Calculated properties

crystal, system, theory, remark, passivation reaction energy (negative if exothermic) exchanging atoms with fcc Al and Si (Fermi level at mid-gap of Si) [eV]
"silicon dangling-bond site (two N and one O back-bonds) occupied by Al, near the interface of a Si4O5N2 layer on Si(001)", 1.9 Å from interface 1 on the amorphous Si4O5N2 side, HISS, one site in one model; a hybrid's energy for a metal is a doubtful reference; not checked against measurements, -1.55